DFT results

Formula	Space group	Case	Method	Volume [Å³ per atom]
ordered Ba0.5Sr0.5ZrO3	No. 63	biaxially strained by -1.6% in the (001) plane	PBE	14
Pt1 Se8 Sn2 Zr1	No. 12	-	PBEsol	25
Ru2Al9	P21/c	-	PET-OMat-S (machine-learned potential)	16
Ti2SiGe	C2/m	-	PET-MAD-S 1.6 (machine-learned potential)	15
Co1 Ni1 Ru1 Si6	No. 156	P = 1.5 GPa	r²SCAN	13
ordered MgS0.5Te0.5	No. 160	-	r²SCAN	28
Mo1 O6 Pb2 Ti1	No. 225	-	PBE	13
Co3 Ge1 Ir1 Si3	No. 146	P = 5 GPa	SevenNet-l3i5 (machine-learned potential)	12